{"formula": "Na3Tl(PO4)2", "sg": "C2/m, no. 12", "xc": "r2SCAN meta-GGA", "average volume per atom [Å³/atom]": 12.2}
{"formula": "Cs2PaO4", "sg": "I4/mmm, no. 139", "xc": "r2SCAN meta-GGA", "average Cs Bader charge [e]": 0.85, "average Pa Bader charge [e]": 2.94, "average O Bader charge [e]": -1.16}
{"formula": "Cr2SbS2", "sg": "P21/m", "xc": "r2SCAN meta-GGA", "electron occupation of the 3p subshell per sulfur atom": 4.6, "centroid of the occupied S 3p PDOS (EF = 0) [eV]": -3.58}
{"formula": "RaPuO4(OH)·H2O", "sg": "P-1, no. 2", "xc": "r2SCAN meta-GGA", "magnetic moment [μB per atom]": 0.00}